| Crystal | Symmetry | Case | Functional | Result |
|---|---|---|---|---|
| GeSi2 | P-3m1 | +1.2% biaxial strain in the (0001) plane | PBEsol | strain energy 3.710 meV per atom; average in-plane stress (tensile positive) 2.345 GPa |
| alpha-germanium(IV) nitride | - | (0001) in-plane biaxial strain of +0.5% | LDA | strain energy 0.633 meV per atom; average in-plane stress (tensile positive) 1.837 GPa |
| InGaS2 | P-6m2, no. 187 | uniaxial [1-100] strain of -2.25% | PET-OMAD-S+D3(BJ) (machine-learned potential) | strain energy 2.671 meV per atom; σ (uniaxial, tension positive) -1.777 GPa |
| Ga2AlAsSb2 | Imm2, no. 44 | (001) in-plane biaxial strain of -1% | PET-MAD-S 1.6 (machine-learned potential) | strain energy 1.416 meV per atom; average in-plane stress (tensile positive) -0.874 GPa |
| Mg4Ge2SnSiN8 | P1, no. 1 | shear strain of +1.5% between the [001] and [100] directions | PBE | strain energy 0.746 meV per atom; shearing stress (τ) 1.304 GPa |
| W3MoSe6Te2 | P3m1, no. 156 | +1.5% (0001) biaxial strain, out-of-plane dimension fixed | MACE-MPA-0+D3(BJ) (machine-learned potential) | strain energy 5.350 meV per atom; average in-plane stress (tensile positive) 2.607 GPa |
| Fe2PtNi | Cmmm, no. 65 | (010) in-plane biaxial strain of -3% | MACE-MPA-0 (machine-learned potential) | strain energy 18.23 meV per atom; average in-plane stress (tensile positive) -8.322 GPa |
| ZnCd5Te6 | P31m, no. 157 | (0001) in-plane biaxial strain of +2% | Stillinger-Weber (force field) | strain energy 6.732 meV per atom; average in-plane stress (tensile positive) 1.619 GPa |